1. Mg10Si3O18H4 [Pnn2, No. 34]: vdW-DF2 formation energy from the elements -2.72 eV/atom [measured: Mg10Si3O18H4 (superhydrous B, Pnnm): formation enthalpy = -9328 kJ/mol (298 K, drop-solution calorimetry)]
2. inverse spinel cobalt ferrite [Imma, No. 74]: r²SCAN+U (remark: in the model cell's axes, which needn't be the real crystal's) elastic stiffness coefficient c11 310 GPa, elastic stiffness coefficient c12 122 GPa, elastic stiffness coefficient c13 152 GPa, elastic stiffness coefficient c33 267 GPa, elastic stiffness coefficient c44 80.7 GPa, elastic stiffness coefficient c66 55.1 GPa